Computed values

We ran HSEsol on Ca on Ga's site next to Sn on Ga's site in wurtzite GaN in P63mc (in its lowest form at each charge) (remark: not checked against measurements) and found that its (+/0) defect level above the top of the valence band is 0.22 eV, its dε(+1/0)/dP, referenced to the VBM is -2 meV/GPa and its d[E<sub>C</sub> − ε(+1/0)]/dP is 38 meV/GPa. When the aqueous cleavage of the In-O bond of In(OH)2(H2O)-OSn(OH)3 (a cluster model of an oxide of In, Ga, Zn or Sn, such as IGZO or ITO) by water (pure-water hydrolysis, 3 explicit water molecules added) is calculated with ωB97M-V/C-PCM//B3LYP-D4 (remark: this method missed its lab check; includes the metal's uptake of water; the metal may hold too few waters; forms with a further bridge, which can be much lower, were left out), the complexation free energy at 25 °C (reactant complex minus separated reactants) is -101.5 kJ/mol, the Gibbs free energy of activation for In–O bond cleavage at 25 °C relative to the separated reactants is -59.8 kJ/mol and the relative Gibbs energy of the post-reaction complex (25 °C, separated reactants as zero) is -80.8 kJ/mol. When a C atom (bonded to 3 H and In; one of 2 alike) of intact adsorbed InMe2Cl on α-cristobalite SiO2(101) with 4.9 single silanols per nm² (coverage 0.61 per nm²) is calculated with PBEsol ΔSCF on r2SCAN+rVV10 geometries (remark: its lab check passed, but had no case like this), the C 1s binding energy (referenced to the vacuum level of the adsorbate-free surface, calibrated to one measured line) is 289.47 eV. When the reaction HfH(cyclo[CCHCHCHCH])Cp(NH)* → HfH(cyclo[CCHCHCHCH])(Cp)* + NH* on Hf/N-terminated HfN(100) is calculated with optB88-vdW//rev-vdW-DF2 (remark: the same calculation in rev-vdW-DF2 missed its lab check), the activation energy (E<sub>a</sub>) relative to the adsorbed reactant state is 1.61 eV.